Calculated properties

According to r²SCAN-D4/SMD//B3LYP-D4, the aqueous Si-N bond scission in Si(OSiH3)2(NH2)-NHSiH3, a silicon oxynitride cluster, by HF in the presence of H3PO4 (microsolvated by 3 additional H2O, c(preassociated etchant) = 1 mol/L, associative path) (remark: this method missed its lab check) has a Gibbs energy of the seventh transition state relative to the separated reactants, Si-N breaks, 25 °C of -27.5 kJ mol⁻¹ and a product-complex free energy at 25 °C, referenced to the free reactants of -83.0 kJ mol⁻¹.